Simulation summary

| Crystal | Symmetry | Case | Method | Work function [eV] |
|---|---|---|---|---|
| Hf3SnC2 | P63/mmc | (10-10) surface | r2SCAN | 3.64 |